Computed values

We ran r2SCAN+rVV10 on an F atom (bonded to Mo, and to Hf of the surface; one of 3 alike) of intact adsorbed MoF6 on surface-fluorinated monoclinic HfO2(001) bearing 7.6 bridging fluorine atoms per square nanometer (coverage 0.95 per nm²) (remark: one of several forms of this termination; the surface is metastable, as it has a lower form; partly dissociated, with a bond stretched by over 18%; at best metastable, as a reacted form is lower) and found that its bond length F-Mo is 2.17 Å, its bond length F-Hf (to the surface) is 2.15 Å and its height above the adsorbate-free surface's top heavy atom is 1.1 Å.